{"compound": "AuCu₃Ba₃Si₂", "space_group": "P6̄2m", "method": "DFT (r2SCAN)", "total magnetic moment per atom [μB per atom]": 0.00}
{"compound": "crichtonite-type Ti₁₈Mn₃BaO₃₈", "method": "r2SCAN+U", "remark": "the magnetic order is undecided", "total magnetic moment per atom [μB per atom]": 0.18}
{"compound": "Nb₂NiMg₃O₉", "space_group": "P321", "method": "DFT (r2SCAN)", "remark": "the magnetic order is undecided", "total magnetic moment per atom [μB per atom]": 0.13}
{"compound": "Sc2GaO", "space_group": "P63/mmc", "method": "DFT (r2SCAN)", "total magnetic moment per atom [μB per atom]": 0.00}
{"compound": "T2-Al₂MgC₂", "method": "DFT (PBEsol)", "total magnetic moment per atom [μB per atom]": 0.00}
{"compound": "CaAs2O6", "space_group": "C2/c", "method": "hybrid DFT (HSE06)", "total magnetic moment per atom [μB per atom]": 0.00}
{"compound": "Cs₂Se₃S", "space_group": "P2₁/c", "method": "r2SCAN+rVV10", "total magnetic moment per atom [μB per atom]": 0.00}
{"compound": "fluorite-type SnO₂", "method": "hybrid DFT (HSE06)", "total magnetic moment per atom [μB per atom]": 0.00}
{"compound": "Be₃ZnSe₃S", "space_group": "Pmn2₁", "method": "DFT (r2SCAN)", "total magnetic moment per atom [μB per atom]": 0.00}
{"compound": "VHfO₄F", "space_group": "P4/n", "method": "r2SCAN+rVV10", "total magnetic moment per atom [μB per atom]": 0.00}
{"compound": "W₃O₁₂S", "space_group": "P2₁/c", "method": "HSE06+D3", "total magnetic moment per atom [μB per atom]": 0.00}
{"compound": "Al₃AgLa", "space_group": "I4mm", "method": "DFT (r2SCAN)", "total magnetic moment per atom [μB per atom]": 0.00}